Within CCSD(T)//ωB97X-D3(BJ), gaseous B(CF3)Cl2 (name: dichloro(trifluoromethyl)borane) is found to have a vertical ionization energy of 12.43 eV and an AIE of 11.36 eV.
Ru at the Σ9 (221)[1-10] symmetric tilt grain boundary in bcc Mo (substituting for Mo, 3.36 solute atoms per nm²) was studied in r²SCAN, where its minimum Ru-Mo internuclear distance equals 2.39 Å, its Bader charge on the ruthenium solute equals -0.99 e and its change in grain boundary normal expansion with respect to the clean boundary equals -0.05 Å.